Computed values

1. rock-salt CaSe in Fm-3m, Pb substituting for Ca, 1 in 16: PBE0@PBE computed widest DOS gap near the Fermi level E_F 3.907 eV, computed energy separation between the highest filled and lowest empty states 3.907 eV [measured: undoped CaSe (NaCl structure, Fm-3m): band gap = 3.85 eV (2 K, indirect, X-Gamma)]
2. ordered InP0.25As0.75 in R3m, neutral vacancy on the In sublattice (site 4 of 4), supercell of 32 atoms: DFT (PBE) mean radial shift ⟨Δr⟩ of the defect's first neighbours (negative if inward) -0.230 Å, maximum host-atom displacement Δr_max 0.247 Å
3. Ti2Ta2NbVC6 in Amm2: DFT (r2SCAN) near-Fermi-level density of states (DOS, window half-width ≈ 0.4 eV) 0.376 states/eV per atom, energy relative to the composition-weighted average of TiTaNbC3 and TiTaVC3 in their I4mm forms 6.035 meV per atom
4. MgSn3O4 in I4mm, neutral vacancy on the O sublattice, supercell of 32 atoms: rev-vdW-DF2 computed energy separation between the highest filled and lowest empty states 0.537 eV